Computed values

When an ultrathin sheet of InGaNb2S4Se4 (at the lattice parameters of ScInNb2S4Se4) is calculated with DFT-PBE (remark: doubtful), the electron affinity is 5.4 eV.
We ran RPBE+SOC on an ultrathin sheet of GeGaSbTe4 (+3.6% in-plane biaxial strain) (remark: doubtful) and found that its electron affinity is 4.9 eV.
When a sheet of B2PN (+1.5% biaxial strain in its plane) is calculated with DFT-PBEsol, the electron affinity is 3.3 eV.
When a sheet of Al2SeS is calculated with DFT-PBE, the electron affinity is 3.5 eV.
We ran DFT (LDA) on an ultrathin sheet of ScSbSeTe2 (uniaxially strained by -0.5% along a shortest lattice vector) (remark: doubtful) and found that its electron affinity is 5.3 eV.
When an ultrathin sheet of CaMg2Br6 is calculated with DFT-PBEsol, the electron affinity is 2.8 eV.
We ran DFT-PBE on an ultrathin sheet of VReSe2S2 (uniaxial strain of +1% in the sheet plane, transverse to the shortest primitive vector, no Poisson relaxation) (remark: doubtful) and found that its electron affinity is 4.3 eV.
We ran DFT-r2SCAN on a sheet of In2TeSe (remark: doubtful) and found that its electron affinity is 4.1 eV.
When an ultrathin sheet of As2S3 (in-plane uniaxial ε = +2%, ⊥ shortest lattice translation) is calculated with r²SCAN+D3(BJ), the electron affinity is 3.4 eV.
When an ultrathin sheet of HfSnS4 is calculated with HSEsol, the electron affinity is 6.1 eV.
When an ultrathin sheet of CdSc2Se4 (at the lattice parameters of MgSc2Se4) is calculated with DFT-HSE06, the electron affinity is 3.8 eV.
We ran SCAN on an ultrathin sheet of Mn2AsPS6 (+3% in-plane biaxial strain) (remark: doubtful) and found that its electron affinity is 5.7 eV.
We ran PBEsol+U on a sheet of SnGeRhVTe6 (+4.8% biaxial strain in its plane) (remark: doubtful) and found that its electron affinity is 4.6 eV.
We ran DFT-PBE on an ultrathin sheet of WMo3O12 (+1% in-plane biaxial strain) (remark: doubtful) and found that its electron affinity is 6.8 eV.
When an ultrathin sheet of Sb2SSeI2 (+3% in-plane biaxial strain) is calculated with HSE06@PBE, the electron affinity is 4.3 eV.
When an ultrathin sheet of GeBrI (+1% in-plane biaxial strain) is calculated with HSE06@PBE (remark: doubtful), the electron affinity is 3.8 eV.